{"formula": "boron nitride", "sg": "F-43m", "case": "C-vacancy pair (C(B)–Vac(N)), charge +1, spin 1/2, about C3v symmetry, nucleus: B with 3 N at 1.52 to 1.54 Å, 2.75 Å from the atom with the most spin, mean of 3 alike", "xc": "PBEsol on HSE06 geometries", "a_iso(¹¹B) [MHz]": 32.2, "¹¹B anisotropic hyperfine constant b (A∥ = a + 2b) [MHz]": 5.19, "e²qQ/h for ¹¹B [MHz]": 1.70, "Voronoi spin population of the atom [electrons]": 0.076}